Simulation summary

DFT-PBE gives the Pd2GeSi (1 0 0) surface (#31) (5.2 Å thin film) (remark: doubtful: it includes the strain energy of another functional's geometry) a surface formation energy of 1.14 J/m2.

As measured, bulk ZnSe (F-43m) has a band gap of 2.8 eV (0 K). PBE+D3 gives a two-dimensional crystal of ZnSe (#129) (2 layers thick) a theoretical smallest direct gap of 2.024 eV.

optB88-vdW gives ZnSnN2 (#160) a theoretical E_gap of 0.00 eV.

In the lab, SiO2 (amorphous) shows an ionisation energy of 9.4 eV. DFT-PBE predicts that a (1 1 0)-oriented surface of orthorhombic tridymite (SiO2) (#20) (8.7 Å thin film) has an ionization energy of 8.25 eV.

TPSS gives the In2PAs (0 0 1) surface (#198) (11.1 Å thin film) (remark: doubtful: it includes the strain energy of another functional's geometry) a surface formation energy of 0.41 J/m2.

DFT-PBEsol gives Sc2In (#194) a formation energy per atom of -0.43 eV atom⁻¹.

DFT (r2SCAN) predicts that the alpha-Hf (10-10) surface (11.0 Å thin film) (remark: doubtful: it includes the strain energy of another functional's geometry) has a surface formation energy of 2.11 J/m2.

PBE+D3(BJ) gives a neutral Te-on-Si antisite in HfSiTe (P4/nmm) (24-atom cell) an average DOS within approximately ±0.4 eV of the Fermi level of 0.250 states/eV per atom.

Experiment gives MoB2 (phase not stated) a band gap of 0 eV (a metal, no gap). DFT-PBE predicts that rhombohedral MoB2 has a theoretical E_gap of 0.00 eV.

DFT-PBEsol gives MgZnO2 (#123) an average ε∞ of 4.275 and a mean long-wavelength refractive index of 2.068.

In experiments on Pt2HgSe3 (P-3m1), a = 7.348, c = 5.295 Å (jacutingaite, powder X-ray diffraction). DFT-PBE predicts that jacutingaite (Pt2HgSe3) has a lattice parameter a of 7.509 Å and a c-axis lattice parameter of 5.478 Å.

AM05 predicts that Cs2SiF6 (#225) has an average electron effective mass of 0.51 m₀.

DFT-PBE predicts that indium at the tin position in a sheet of SnO (5.56% In-doped) (remark: doubtful: the average over energy may be far from the value at the Fermi level itself, and can even change the other way) has an average DOS within approximately ±0.4 eV of the Fermi level of 0.087 states/eV per atom.

PET-MAD-S 1.6 (machine-learned potential) predicts that In5P3AsSb (R3m) has a lowest zone-center optical phonon frequency (negative if imaginary) of 30.73 cm^-1.

DFT-PBEsol predicts that Hf substituting for Bi in LiBiF6 (R-3) (1 in 4) has a theoretical widest band gap in the vicinity of the Fermi level of 5.021 eV and a theoretical energy separation between the highest filled and lowest empty states of 0.000 eV.

PBE0@PBE gives a (1 1 1)-oriented surface of cubic diamond (C) (14.4 Å film with H-terminated surfaces) an ionization energy of 4.39 eV.